clean monoclinic HfO2(-111) surface, surface Hf atom (bonded to 5 O, and to Cl of the adsorbate; 0.9 Å below the adsorbate-free surface's top heavy atom; one of 2 alike) beside the adsorbed product of the step HfCl3* → HfCl2* + Cl* (earlier: HfCl4 dissociates at its bond to Cl), 0.76 nm⁻² coverage by r²SCAN ΔSCF on r²SCAN+rVV10 geometries (remark: its lab check passed, but had no case like this; its calibration, in a metal, may not carry over; the product may have lower forms; less sure for a transition metal in a compound) => hafnium 4f7/2 ionisation energy referred to the adsorbate-free surface's vacuum level after calibration against a single measured line 21.68 eV